Simulation summary

Co(acac)3 adsorbed on Co/Si-terminated CoSi(100) precovered with 20.5 Co per nm², 1.56 nm² cell, acac: acetylacetonate | rev-vdW-DF2 | shortest C-Co distance (adsorbate C, surface Co) 1.97 angstrom | shortest O-Co distance (adsorbate O, surface Co) 1.95 angstrom | shortest H-Co distance (adsorbate H, surface Co) 1.70 angstrom | r_max(C–C), adsorbate-internal bonds 1.51 angstrom | longest cobalt-oxygen bond length in the adsorbate 1.96 angstrom | longest carbon-oxygen bond length in the adsorbate 1.42 angstrom